Calculated properties

When the (010) surface of Zr3CuO [Cmcm] is calculated with r2SCAN+rVV10, the work function Φ is 3.72 eV.

We ran r2SCAN+rVV10 on the (211) facet of SrCu [Pm-3m] and found that its work function Φ is 2.42 eV.

When the (10-12) facet of eta-MgZn2 [P63/mmc] is calculated with DFT-r2SCAN, the work function Φ is 3.76 eV.

When the (10-14) surface of Hf4N3 [R-3m] is calculated with DFT-r2SCAN, the work function Φ is 3.26 eV.

We ran r2SCAN+rVV10 on the (001) facet of Ti4N5 [I4/m] and found that its work function Φ is 3.90 eV.

When the (100) facet of Ta3Ge2 [P4/mbm] is calculated with DFT-PBEsol, the work function Φ is 4.02 eV.

We ran DFT-r2SCAN on the (112) facet of PrGeSi [Imma] and found that its work function Φ is 3.92 eV.

We ran DFT-r2SCAN on the (102) facet of Sc5Zr4N10 [C2/m] and found that its work function Φ is 2.77 eV.